Computed values

Formula & System & Theory & Remark & Result \\
\hline
thermal ALD of Mo on Mo(110) using MoOCl3 and Si2H6 & doses: 10 Pa for 2 s then 100 Pa for 10 s, with 5 s purges & a mean-field microkinetic model on optB88-vdW//rev-vdW-DF2 (worse than guessing on published processes) & this model missed its lab check; some by-products' volatility is assumed; self-limited growth, with solid SiO2 favoured & net Mo growth per cycle (300 °C) 5.8 atoms/nm²; net Mo growth per cycle (400 °C) 6.8 atoms/nm² \\
thermal ALD of MoSi2 on Si-terminated hexagonal MoSi2(10-11) from MoCl4, then SiCl4, then H2 & doses: 10 Pa for 2 s then 100 Pa for 10 s then 100 Pa for 10 s, with 5 s purges & a mean-field microkinetic model on r2SCAN+rVV10//rev-vdW-DF2 (worse than guessing on published processes) & this model missed its lab check; some by-products' volatility is assumed; saturation is unsure, as dense layers rebuild the surface; no growth of MoSi2; that may be false, as this functional puts deposition too far uphill; not yet steady & net Mo growth per cycle (200 °C) 0.037 atoms/nm²; net Si growth per cycle (200 °C) 0.00 atoms/nm² \\